We ran DFT (r2SCAN) on Mn-for-Si substitutional defect at the coincidence heterointerface between C54 TiSi2(001) and Ru(0001) (one solute atom per 0.79 nm², matched at 1:3 surface cells, rotated by 29.9°, Ru strained by 2% and 1.4%, with a the shortest axis and c the longest) (remark: not checked against measurements; an idealized interface, with no sites tried inside the Ru) and found that its minimum segregation energy over all sites, relative to a substitutional site in bulk TiSi2 (negative if bound) is -0.71 eV.

When substitutional Co on Si sites at the (113) twin boundary of C54-TiSi2 (one solute atom per 0.72 nm², with a the shortest axis and c the longest) is calculated with DFT (PBEsol) (remark: not checked against measurements), the minimum segregation energy over all sites, relative to a substitutional site in bulk TiSi2 (negative if bound) is -2.61 eV.